First-principles data

| compound | symmetry | case | method | remark | formation energy [eV] |
|---|---|---|---|---|---|
| tetragonal Pd<sub>12</sub>SbSc<sub>3</sub> | P4/mmm, No. 123 | neutral scandium on the palladium site (site 4 of 5), 32-atom cell, from the pure elements | r2SCAN | - | -0.1 |
| InAl7P4As4 | Pm | neutral As-on-Al antisite (site 7 of 7), 32-atom cell, from the pure elements | HSE06 | doubtful: it includes the strain energy of another functional's geometry | 2.8 |